DFT results

According to PBE0-D3(BJ)//ωB97X-D3(BJ), dissociative ionization of gaseous InCl₂(NC₄H₈) into InCl(NC₄H₈) + Cl⁺ + 2 e⁻ by electron impact (ligand: pyrrolidino) (remark: not checked against measurements) has a thermochemical threshold at 0 K of 16.48 eV. At the CCSD(T)//ωB97X-D3(BJ) level, the gas-phase dissociative ionization e⁻ + MoCl2(OH) → MoCl(OH)⁺ + Cl + 2 e⁻ (remark: not checked against measurements) shows a thermochemical threshold at 0 K of 11.98 eV. According to r2SCAN-D4//ωB97X-D3(BJ), the gas-phase dissociative ionization e⁻ + ScMe2(OH) → ScMe(OH) + CH3⁺ + 2 e⁻ (remark: not checked against measurements) has a thermochemical threshold at 0 K of 12.85 eV. At the ωB97M-V//ωB97X-D3(BJ) level, the gas-phase dissociative electron attachment e⁻ + iPr-fmd → (CH3)2CHNCNCH(CH3)2⁻ + H (parent molecule: the neutral radical of the N,N'-diisopropylformamidinato ligand) (remark: not checked against measurements) shows a thermochemical threshold at 0 K of 1.91 eV. At the PBE0-D3(BJ)//ωB97X-D3(BJ) level, the gas-phase dissociative electron attachment e⁻ + Ge(dmamp) → Ge + dmamp⁻ (dmamp: 1-dimethylamino-2-methyl-2-propoxo) (remark: not checked against measurements; an atom's spin-orbit lowering may be too small) shows a thermochemical threshold at 0 K of 2.41 eV. At the r2SCAN-D4//ωB97X-D3(BJ) level, the gas-phase dissociative electron attachment e⁻ + LaCp2 → LaCp + Cp⁻ (remark: not checked against measurements; a ground state's spin is unsure) shows a thermochemical threshold at 0 K of 2.38 eV. At the r2SCAN-D4//ωB97X-D3(BJ) level, NH₂⁻ formation by electron attachment to gas-phase NH₂Br with loss of a neutral bromine atom (remark: not checked against measurements) shows a thermochemical threshold at 0 K of 1.52 eV. At the B2GP-PLYP-D3(BJ)//ωB97X-D3(BJ) level, the gas-phase dissociative electron attachment e⁻ + AlH2(NEtMe2) → AlH(NEtMe2)⁻ (as loosely held pieces) + H (remark: not checked against measurements) shows a thermochemical threshold at 0 K of 2.92 eV. At the r2SCAN-D4//ωB97X-D3(BJ) level, the gas-phase dissociative electron attachment e⁻ + TiCpF2 → TiCpF + F⁻ (remark: not checked against measurements) shows a thermochemical threshold at 0 K of 2.98 eV. According to ωB97M-V//ωB97X-D3(BJ), the gas-phase dissociative electron attachment e⁻ + CF3C≡CF → CF3⁻ + C2F (parent molecule: tetrafluoropropyne) (remark: not checked against measurements) has a thermochemical threshold at 0 K of 3.53 eV. According to PBE0-D3(BJ)//ωB97X-D3(BJ), the gas-phase dissociative ionization e⁻ + Ru(CO)4(CNMe) → Ru(CO)4⁺ + CNMe + 2 e⁻ (CNMe: methyl isocyanide) (remark: not checked against measurements) has a thermochemical threshold at 0 K of 9.19 eV. According to ωB97M-V//ωB97X-D3(BJ), the gas-phase dissociative ionization e⁻ + ZrCp(NH2)2 → Zr(NH2)2⁺ + Cp + 2 e⁻ (remark: not checked against measurements) has a thermochemical threshold at 0 K of 10.58 eV. At the PBE0-D3(BJ)//ωB97X-D3(BJ) level, the gas-phase dissociative electron attachment e⁻ + TaF5(NHMe2) → TaF5⁻ + HNMe2 (remark: not checked against measurements) shows a thermochemical threshold at 0 K of 0.33 eV. At the r2SCAN-D4//ωB97X-D3(BJ) level, the electron-induced fragmentation of a free Ti(SH) molecule into a singly charged titanium cation, neutral SH and 2 outgoing electrons (remark: not checked against measurements) shows a thermochemical threshold at 0 K of 10.02 eV. At the B2GP-PLYP-D3(BJ)//ωB97X-D3(BJ) level, the gas-phase dissociative electron attachment e⁻ + C5Me5H → C10H15 (SMILES [CH2]C1=C(C)C(C)C(C)=C1C) + H⁻ (parent molecule: pentamethylcyclopentadiene) (remark: not checked against measurements) shows a thermochemical threshold at 0 K of 3.10 eV. At the CCSD(T)//ωB97X-D3(BJ) level, dissociative electron attachment to gas-phase Sb(NH₂) giving Sb⁻ + NH₂ (remark: not checked against measurements; a ground state's spin is unsure) shows a thermochemical threshold at 0 K of 1.27 eV. According to r2SCAN-D4//ωB97X-D3(BJ), the gas-phase dissociative electron attachment e⁻ + MoO2Cl2(NMe3) → MoO2Cl2⁻ + NMe3 (remark: not checked against measurements) has a thermochemical threshold at 0 K of -1.55 eV. At the ωB97M-V//ωB97X-D3(BJ) level, the gas-phase dissociative ionization e⁻ + SiCl(NMe2)3 → Si(NMe2)3⁺ + Cl + 2 e⁻ (remark: not checked against measurements) shows a thermochemical threshold at 0 K of 9.99 eV. According to B2GP-PLYP-D3(BJ)//ωB97X-D3(BJ), the gas-phase dissociative ionization e⁻ + SnCpMe3 → SnCpMe2⁺ + CH3 + 2 e⁻ (remark: not checked against measurements) has a thermochemical threshold at 0 K of 8.70 eV. According to B2GP-PLYP-D3(BJ)//ωB97X-D3(BJ), the RhFCl⁺ + Cl + 2e⁻ channel in electron ionization of gaseous RhFCl₂ (remark: not checked against measurements; a ground state's spin is unsure) has a thermochemical threshold at 0 K of 12.44 eV. According to PBE0-D3(BJ)//ωB97X-D3(BJ), the gas-phase dissociative electron attachment e⁻ + FeCp(SiH3)(CO) → Fe(SiH3)(CO) + Cp⁻ (remark: not checked against measurements) has a thermochemical threshold at 0 K of 1.31 eV. According to r2SCAN-D4//ωB97X-D3(BJ), the gas-phase dissociative electron attachment e⁻ + SiF3(dmp) → SiF3⁻ + dmp (dmp: 3-dimethylaminopropyl) (remark: not checked against measurements) has a thermochemical threshold at 0 K of 1.91 eV. At the PBE0-D3(BJ)//ωB97X-D3(BJ) level, the gas-phase ion-pair formation e⁻ + InMeF2 → InMeF⁺ + F⁻ + e⁻ (remark: not checked against measurements) shows a thermochemical threshold at 0 K of 8.57 eV. At the ωB97M-V//ωB97X-D3(BJ) level, the gas-phase dissociative electron attachment e⁻ + ZnCl(OSiH3) → ZnCl + SiH3O⁻ (remark: not checked against measurements) shows a thermochemical threshold at 0 K of 1.18 eV. At the B2GP-PLYP-D3(BJ)//ωB97X-D3(BJ) level, the Al(NH₂)⁺ + H + 2e⁻ channel in electron ionization of gaseous AlH(NH₂) (remark: not checked against measurements) shows a thermochemical threshold at 0 K of 10.08 eV. According to PBE0-D3(BJ)//ωB97X-D3(BJ), the gas-phase dissociative ionization e⁻ + Hf(NH2)(NMe2) → Hf(NMe2) + NH2⁺ + 2 e⁻ (remark: not checked against measurements) has a thermochemical threshold at 0 K of 15.43 eV. At the CCSD(T)//ωB97X-D3(BJ) level, the gas-phase ion-pair formation e⁻ + PH2(OiPr) → PH(OiPr)⁺ + H⁻ + e⁻ (remark: not checked against measurements) shows a thermochemical threshold at 0 K of 10.08 eV. At the r2SCAN-D4//ωB97X-D3(BJ) level, the gas-phase dissociative electron attachment e⁻ + Mn(CO)4 → Mn(CO)3⁻ + CO (remark: not checked against measurements; the double hybrid and the other functionals disagree; a ground state's spin is unsure) shows a thermochemical threshold at 0 K of 0.00 eV. At the CCSD(T)//ωB97X-D3(BJ) level, the gas-phase dissociative electron attachment e⁻ + MeSH → CH2SH + H⁻ (parent molecule: methanethiol) (remark: not checked against measurements) shows a thermochemical threshold at 0 K of 3.30 eV. At the r2SCAN-D4//ωB97X-D3(BJ) level, the gas-phase dissociative ionization e⁻ + Ta(NtBu)(NEt2)3 → Ta(NEt2)3⁺ + NtBu + 2 e⁻ (remark: not checked against measurements) shows a thermochemical threshold at 0 K of 10.60 eV. According to ωB97M-V//ωB97X-D3(BJ), the gas-phase dissociative electron attachment e⁻ + RuO(OH)2 → RuO(OH) + OH⁻ (remark: not checked against measurements; a ground state's spin is unsure) has a thermochemical threshold at 0 K of 1.57 eV. According to r2SCAN-D4//ωB97X-D3(BJ), the gas-phase ion-pair dissociation e⁻ + RhCl₄ → RhCl₃⁺ + Cl⁻ + e⁻ (remark: not checked against measurements; a ground state's spin is unsure) has a thermochemical threshold at 0 K of 8.24 eV.